r²SCAN+rVV10 predicts that Fm-3m LaS(100) on Fm-3m LaSe(100) has a work of separation of 1.64 J/m2, a shortest nearest-neighbor distance across the interface of 2.91 angstrom and a work function difference (LaS minus LaSe) of -0.334 eV.

r²SCAN+rVV10 predicts that P63/mmc AuSn(10-11) on P-3m1 MgCl2(0001) (remark: this method failed a lab check: work of separation) has a work of separation of 0.260 J/m2.